wurtzite GaN, (Ca_Ga + F_i) complex, C1-symmetric defect with net charge -1
functional: PBEsol at r²SCAN's lattice
length of the shortest F–Ga bond at the defect center: 2.064 Å